Computed values

When Zr3Al (Pm-3m) ((111) top surface, current along [10-1], single crystal with fully diffuse surfaces) is calculated with r²SCAN + a Boltzmann size-effect model (remark: not checked against measurements; its bulk resistivity comes from a calculation that missed its lab check), the 295 K resistivity of a 5 nm-thick film is 47.8 uOhm cm, the 295 K resistivity of a 10 nm-thick film is 41.8 uOhm cm and the 295 K resistivity of a 20 nm-thick film is 38.7 uOhm cm.
We ran r²SCAN + a Boltzmann size-effect model on nickeline (NiAs) (P63/mmc) (J ⟂ [11-20] within the (0001) surface plane, single crystal, Fuchs-Sondheimer-type diffuse surfaces with p = 0) (remark: not checked against measurements; its bulk resistivity comes from a calculation that missed its lab check; the lattice has imaginary phonons at 295 K in one or more functionals) and found that its 295 K resistivity of a 5 nm-thick film is 28.4 uOhm cm, its 295 K resistivity of a 10 nm-thick film is 21.4 uOhm cm and its 295 K resistivity of a 20 nm-thick film is 18.0 uOhm cm.
We ran r²SCAN + a Boltzmann size-effect model on tetragonal Zr2Si (I4/mcm) (single-crystalline, (101) top surface, I ∥ [11-1], specularity parameter p = 0 at all surfaces) (remark: not checked against measurements; its bulk resistivity comes from a calculation that missed its lab check) and found that its 295 K resistivity of a 5 nm-thick film is 56.1 uOhm cm, its 295 K resistivity of a 10 nm-thick film is 41.7 uOhm cm and its 295 K resistivity of a 20 nm-thick film is 33.9 uOhm cm.
When L10 TiGa (J ⟂ [001] within the (110) surface plane, single crystal, Fuchs-Sondheimer-type diffuse surfaces with p = 0) is calculated with r²SCAN + a Boltzmann size-effect model (remark: not checked against measurements; its bulk resistivity comes from a calculation that missed its lab check), the 295 K resistivity of a 5 nm-thick film is 24.7 uOhm cm, the 295 K resistivity of a 10 nm-thick film is 18.4 uOhm cm and the 295 K resistivity of a 20 nm-thick film is 15.0 uOhm cm.
When auricupride (Cu3Au) (Fuchs–Sondheimer p = 0, no grain-boundary scattering, averaged over orientations) is calculated with PBEsol + a Boltzmann size-effect model (remark: not checked against measurements; its bulk resistivity comes from a calculation that missed its lab check), the 295 K resistivity of a 5 nm-thick film is 11.3 uOhm cm, the 295 K resistivity of a 10 nm-thick film is 7.56 uOhm cm, the 295 K resistivity of a 20 nm-thick film is 5.45 uOhm cm and the 295 K resistivity of a 50 nm-thick film is 4.04 uOhm cm.
When δ-Ni2Al3 (J ⟂ [0001] within the (11-20) surface plane, single crystal, Fuchs-Sondheimer-type diffuse surfaces with p = 0) is calculated with r²SCAN + a Boltzmann size-effect model (remark: not checked against measurements; its bulk resistivity comes from a calculation that missed its lab check), the 295 K resistivity of a 5 nm-thick film is 13.3 uOhm cm, the 295 K resistivity of a 10 nm-thick film is 9.49 uOhm cm and the 295 K resistivity of a 20 nm-thick film is 7.15 uOhm cm.
We ran r²SCAN + a Boltzmann size-effect model on orthorhombic ZrIr (Cmcm) (single-crystalline, (010) top surface, I ∥ [100], specularity parameter p = 0 at all surfaces) (remark: not checked against measurements; its bulk resistivity comes from a calculation that missed its lab check) and found that its 295 K resistivity of a 5 nm-thick film is 10.2 uOhm cm, its 295 K resistivity of a 10 nm-thick film is 8.88 uOhm cm and its 295 K resistivity of a 20 nm-thick film is 8.11 uOhm cm.
We ran r²SCAN + a Boltzmann size-effect model on cubic Li2AuIn (F-43m) (single-crystalline, (110) top surface, I ∥ [1-10], specularity parameter p = 0 at all surfaces) (remark: not checked against measurements; its bulk resistivity comes from a calculation that missed its lab check) and found that its 295 K resistivity of a 5 nm-thick film is 16.4 uOhm cm, its 295 K resistivity of a 10 nm-thick film is 12.8 uOhm cm and its 295 K resistivity of a 20 nm-thick film is 10.8 uOhm cm.
When fcc Ir (Fm-3m) ((111) top surface, current in that plane and perpendicular to [10-1], single crystal with fully diffuse surfaces) is calculated with r²SCAN + a Boltzmann size-effect model, the 295 K resistivity of a 5 nm-thick film is 7.08 uOhm cm, the 295 K resistivity of a 10 nm-thick film is 5.97 uOhm cm and the 295 K resistivity of a 20 nm-thick film is 5.32 uOhm cm.
When L12 PdCu3 (Pm-3m) ((001) top surface, current along [100], single crystal with fully diffuse surfaces) is calculated with r²SCAN + a Boltzmann size-effect model (remark: not checked against measurements; its bulk resistivity comes from a calculation that missed its lab check), the 295 K resistivity of a 5 nm-thick film is 7.95 uOhm cm, the 295 K resistivity of a 10 nm-thick film is 5.79 uOhm cm and the 295 K resistivity of a 20 nm-thick film is 4.42 uOhm cm.
When MnP-type NiSi (single-crystalline, (001) top surface, I ∥ [010], specularity parameter p = 0 at all surfaces) is calculated with r²SCAN + a Boltzmann size-effect model (remark: not checked against measurements; its bulk resistivity comes from a calculation that missed its lab check), the 295 K resistivity of a 5 nm-thick film is 20.1 uOhm cm, the 295 K resistivity of a 10 nm-thick film is 15.0 uOhm cm and the 295 K resistivity of a 20 nm-thick film is 12.1 uOhm cm.
We ran PBEsol + a Boltzmann size-effect model on hexagonal LuPdAl (P-62m) (J ⟂ [0001] within the (10-10) surface plane, single crystal, Fuchs-Sondheimer-type diffuse surfaces with p = 0) (remark: not checked against measurements; its bulk resistivity comes from a calculation that missed its lab check; the lattice has imaginary phonons at 295 K in one or more functionals) and found that its 295 K resistivity of a 5 nm-thick film is 56.2 uOhm cm, its 295 K resistivity of a 10 nm-thick film is 47.5 uOhm cm and its 295 K resistivity of a 20 nm-thick film is 43.0 uOhm cm.
When FeB-type TiB (single-crystalline, (100) top surface, I ∥ [010], specularity parameter p = 0 at all surfaces) is calculated with r²SCAN + a Boltzmann size-effect model (remark: not checked against measurements; its bulk resistivity comes from a calculation that missed its lab check), the 295 K resistivity of a 5 nm-thick film is 13.7 uOhm cm, the 295 K resistivity of a 10 nm-thick film is 11.5 uOhm cm and the 295 K resistivity of a 20 nm-thick film is 10.4 uOhm cm.
When rhombohedral SrCu2Ga (R-3m) (single-crystalline, (10-10) top surface, I ∥ [-12-10], specularity parameter p = 0 at all surfaces) is calculated with r²SCAN + a Boltzmann size-effect model (remark: not checked against measurements; its bulk resistivity comes from a calculation that missed its lab check), the 295 K resistivity of a 5 nm-thick film is 21.0 uOhm cm, the 295 K resistivity of a 10 nm-thick film is 15.5 uOhm cm and the 295 K resistivity of a 20 nm-thick film is 12.6 uOhm cm.
We ran r²SCAN + a Boltzmann size-effect model on cubic LiIrGa2 (Fm-3m) (J ⟂ [1-10] within the (110) surface plane, single crystal, Fuchs-Sondheimer-type diffuse surfaces with p = 0) (remark: not checked against measurements; its bulk resistivity comes from a calculation that missed its lab check) and found that its 295 K resistivity of a 5 nm-thick film is 26.2 uOhm cm, its 295 K resistivity of a 10 nm-thick film is 21.9 uOhm cm and its 295 K resistivity of a 20 nm-thick film is 19.6 uOhm cm.
We ran r²SCAN + a Boltzmann size-effect model on D022 TaNi3 (I4/mmm) ((100) top surface, current in that plane and perpendicular to [010], single crystal with fully diffuse surfaces) (remark: not checked against measurements; its bulk resistivity comes from a calculation that missed its lab check) and found that its 295 K resistivity of a 5 nm-thick film is 26.0 uOhm cm, its 295 K resistivity of a 10 nm-thick film is 19.0 uOhm cm and its 295 K resistivity of a 20 nm-thick film is 15.1 uOhm cm.
When B19 WIr (J ⟂ [001] within the (110) surface plane, single crystal, Fuchs-Sondheimer-type diffuse surfaces with p = 0) is calculated with r²SCAN + a Boltzmann size-effect model (remark: not checked against measurements; its bulk resistivity comes from a calculation that missed its lab check), the 295 K resistivity of a 5 nm-thick film is 19.6 uOhm cm, the 295 K resistivity of a 10 nm-thick film is 15.6 uOhm cm and the 295 K resistivity of a 20 nm-thick film is 13.6 uOhm cm.
When hexagonal PtPb (Fuchs–Sondheimer p = 0, no grain-boundary scattering, averaged over orientations) is calculated with RPBE + a Boltzmann size-effect model (remark: not checked against measurements; its bulk resistivity comes from a calculation that missed its lab check), the 295 K resistivity of a 5 nm-thick film is 35.4 uOhm cm, the 295 K resistivity of a 10 nm-thick film is 29.2 uOhm cm, the 295 K resistivity of a 20 nm-thick film is 26.0 uOhm cm and the 295 K resistivity of a 50 nm-thick film is 24.2 uOhm cm.
We ran r²SCAN + a Boltzmann size-effect model on hexagonal AlB2 (P6/mmm) (single-crystalline, (0001) top surface, I ∥ [11-20], specularity parameter p = 0 at all surfaces) (remark: not checked against measurements; its bulk resistivity comes from a calculation that missed its lab check) and found that its 295 K resistivity of a 5 nm-thick film is 17.2 uOhm cm, its 295 K resistivity of a 10 nm-thick film is 11.1 uOhm cm and its 295 K resistivity of a 20 nm-thick film is 7.70 uOhm cm.
We ran r²SCAN + a Boltzmann size-effect model on orthorhombic Ca2MgPt2 (Immm) (J ⟂ [100] within the (010) surface plane, single crystal, Fuchs-Sondheimer-type diffuse surfaces with p = 0) (remark: not checked against measurements; its bulk resistivity comes from a calculation that missed its lab check) and found that its 295 K resistivity of a 5 nm-thick film is 29.4 uOhm cm, its 295 K resistivity of a 10 nm-thick film is 20.8 uOhm cm and its 295 K resistivity of a 20 nm-thick film is 16.3 uOhm cm.
When fluorite-type CoSi2 (Fm-3m) (J ⟂ [110] within the (001) surface plane, single crystal, Fuchs-Sondheimer-type diffuse surfaces with p = 0) is calculated with r²SCAN + a Boltzmann size-effect model (remark: not checked against measurements; its bulk resistivity comes from a calculation that missed its lab check), the 295 K resistivity of a 5 nm-thick film is 17.0 uOhm cm, the 295 K resistivity of a 10 nm-thick film is 13.0 uOhm cm and the 295 K resistivity of a 20 nm-thick film is 10.9 uOhm cm.
We ran r²SCAN + a Boltzmann size-effect model on MnP-type PdSi (Pnma) (J ⟂ [010] within the (100) surface plane, single crystal, Fuchs-Sondheimer-type diffuse surfaces with p = 0) (remark: not checked against measurements; its bulk resistivity comes from a calculation that missed its lab check) and found that its 295 K resistivity of a 5 nm-thick film is 26.3 uOhm cm, its 295 K resistivity of a 10 nm-thick film is 21.8 uOhm cm and its 295 K resistivity of a 20 nm-thick film is 19.3 uOhm cm.
When Pt2Mo-type VNi2 (J ⟂ [010] within the (101) surface plane, single crystal, Fuchs-Sondheimer-type diffuse surfaces with p = 0) is calculated with r²SCAN + a Boltzmann size-effect model (remark: not checked against measurements; its bulk resistivity comes from a calculation that missed its lab check), the 295 K resistivity of a 5 nm-thick film is 63.6 uOhm cm, the 295 K resistivity of a 10 nm-thick film is 51.6 uOhm cm and the 295 K resistivity of a 20 nm-thick film is 45.4 uOhm cm.
We ran r²SCAN + a Boltzmann size-effect model on LaPd (Cmcm) ((011) top surface, current in that plane and perpendicular to [100], single crystal with fully diffuse surfaces) (remark: not checked against measurements; its bulk resistivity comes from a calculation that missed its lab check) and found that its 295 K resistivity of a 5 nm-thick film is 47.1 uOhm cm, its 295 K resistivity of a 10 nm-thick film is 37.5 uOhm cm and its 295 K resistivity of a 20 nm-thick film is 32.8 uOhm cm.